Calculations on La₃ZrAl₈ in R3m with r²SCAN yield a mean Bader basin volume (La) of 22.9 Å³, a mean Bader basin volume (Zr) of 19.4 Å³ and a mean Bader basin volume (Al) of 20.8 Å³.
With r2SCAN+rVV10, we obtain for C₁₄H₁₈O₂ in P-1 a mean Bader basin volume (C) of 8.4 Å³, a mean Bader basin volume (H) of 6.1 Å³ and a mean Bader basin volume (O) of 16.8 Å³.
With r2SCAN+rVV10, we obtain for C₁₇H₁₈N₂O₃ in P-1 a mean Bader basin volume (C) of 9.6 Å³, a mean Bader basin volume (H) of 6.1 Å³, a mean Bader basin volume (O) of 17.4 Å³ and a mean Bader basin volume (N) of 10.0 Å³.
Calculations on Na₂Y(CO₃)F₃ in Pbca with r²SCAN yield a mean Bader basin volume (Na) of 8.4 Å³, a mean Bader basin volume (Y) of 11.6 Å³, a mean Bader basin volume (C) of 3.2 Å³, a mean Bader basin volume (O) of 15.2 Å³ and a mean Bader basin volume (F) of 14.2 Å³.
With r²SCAN, we obtain for Ni4CdP3 in Imm2 a mean Bader basin volume (Ni) of 10.6 Å³, a mean Bader basin volume (Cd) of 15.9 Å³ and a mean Bader basin volume (P) of 15.0 Å³.
Calculations on BaPd₂O₃ in I4₁/amd with r²SCAN yield a mean Bader basin volume (Ba) of 24.5 Å³, a mean Bader basin volume (Pd) of 16.9 Å³ and a mean Bader basin volume (O) of 12.0 Å³.
Calculations on Y₃Ru₂Ag in P4/mmm with r²SCAN yield a mean Bader basin volume (Y) of 15.3 Å³, a mean Bader basin volume (Ru) of 26.2 Å³ and a mean Bader basin volume (Ag) of 27.8 Å³.
Calculations on La₃PtAu₃ in C2/m with r²SCAN yield a mean Bader basin volume (La) of 22.8 Å³, a mean Bader basin volume (Pt) of 25.5 Å³ and a mean Bader basin volume (Au) of 29.7 Å³.
Calculations on Rb₂Ag₂PuSe₄ in C2/m with r2SCAN+rVV10 yield a mean Bader basin volume (Rb) of 27.6 Å³, a mean Bader basin volume (Ag) of 20.2 Å³, a mean Bader basin volume (Pu) of 20.1 Å³ and a mean Bader basin volume (Se) of 33.4 Å³.
With r2SCAN+rVV10, we obtain for Y8Si3AsTe3 in R-3m a mean Bader basin volume (Y) of 19.4 Å³, a mean Bader basin volume (Si) of 36.3 Å³, a mean Bader basin volume (As) of 34.2 Å³ and a mean Bader basin volume (Te) of 41.3 Å³.
With r2SCAN+rVV10, we obtain for Fr₂TiAs₂ in Ibam a mean Bader basin volume (Fr) of 45.2 Å³, a mean Bader basin volume (Ti) of 12.0 Å³ and a mean Bader basin volume (As) of 43.9 Å³.
Calculations on RaAgBr₃ in C2/m with r2SCAN+rVV10 yield a mean Bader basin volume (Ag) of 24.3 Å³, a mean Bader basin volume (Ra) of 31.6 Å³ and a mean Bader basin volume (Br) of 36.9 Å³.
Calculations on Ta₂Ni₅ in Ibam with r²SCAN yield a mean Bader basin volume (Ta) of 13.3 Å³ and a mean Bader basin volume (Ni) of 12.1 Å³.
With r²SCAN, we obtain for ZrAg2Au in I-4m2 a mean Bader basin volume (Zr) of 14.1 Å³, a mean Bader basin volume (Ag) of 18.3 Å³ and a mean Bader basin volume (Au) of 22.6 Å³.
With r2SCAN+rVV10, we obtain for Cs3ICl2 in P-3m1 a mean Bader basin volume (Cs) of 40.7 Å³, a mean Bader basin volume (I) of 61.8 Å³ and a mean Bader basin volume (Cl) of 40.3 Å³.
With r²SCAN, we obtain for Mn₃Fe₄ in I4/mmm a mean Bader basin volume (Mn) of 12.5 Å³ and a mean Bader basin volume (Fe) of 12.7 Å³.
With r²SCAN, we obtain for V₄ZnGaN₂ in P-6m2 a mean Bader basin volume (V) of 9.9 Å³, a mean Bader basin volume (Zn) of 16.7 Å³, a mean Bader basin volume (Ga) of 17.4 Å³ and a mean Bader basin volume (N) of 9.6 Å³.
Calculations on Sr₂YSnO₆ in P2₁/c with r²SCAN yield a mean Bader basin volume (Sr) of 16.8 Å³, a mean Bader basin volume (Y) of 12.0 Å³, a mean Bader basin volume (Sn) of 9.7 Å³ and a mean Bader basin volume (O) of 15.0 Å³.
Calculations on CuPtSe3 in C2/m with r²SCAN yield a mean Bader basin volume (Cu) of 14.4 Å³, a mean Bader basin volume (Pt) of 17.6 Å³ and a mean Bader basin volume (Se) of 23.1 Å³.
Calculations on RbGdCuTe₃ in Cmcm with r2SCAN+rVV10 yield a mean Bader basin volume (Rb) of 28.5 Å³, a mean Bader basin volume (Gd) of 18.1 Å³, a mean Bader basin volume (Cu) of 16.4 Å³ and a mean Bader basin volume (Te) of 44.5 Å³.
With r2SCAN+rVV10, we obtain for Cu₃Sc₄Te₈ in Imm2 a mean Bader basin volume (Cu) of 16.0 Å³, a mean Bader basin volume (Sc) of 11.7 Å³ and a mean Bader basin volume (Te) of 38.8 Å³.
With r²SCAN, we obtain for Cs₃Na₂AgF₉ in P-3m1 a mean Bader basin volume (Cs) of 32.4 Å³, a mean Bader basin volume (Na) of 8.3 Å³, a mean Bader basin volume (Ag) of 11.2 Å³ and a mean Bader basin volume (F) of 15.7 Å³.
With r²SCAN, we obtain for Ba₃Ir₂Ga in P2₁/c a mean Bader basin volume (Ba) of 31.4 Å³, a mean Bader basin volume (Ir) of 35.0 Å³ and a mean Bader basin volume (Ga) of 29.4 Å³.
With r²SCAN, we obtain for RbHgIrF₆ in P312 a mean Bader basin volume (Rb) of 27.4 Å³, a mean Bader basin volume (Hg) of 21.4 Å³, a mean Bader basin volume (Ir) of 14.1 Å³ and a mean Bader basin volume (F) of 15.8 Å³.